DFT results

1. non-crystalline InGaZnO₄ carrying 6.9 OH per nm² of surface, surface O atom (bonded to Ga, and to Si of the adsorbate; 0.3 Å below the adsorbate-free surface's top heavy atom; one of 2 alike) beside the adsorbed product of the step O-H* + O-SiH3* → (O)2SiH2* + H2 (earlier: SiH3(NiPr2) binds at O-H and loses NiPr2 as HNiPr2), areal coverage of 0.86 per square nanometer: r²SCAN+rVV10 (remark: one small patch, and a learned potential made the glass; the surface is metastable, as it has a lower form; the product may have lower forms) bond length O-Ga 1.81 Å, bond length O-Si (to the adsorbate) 1.63 Å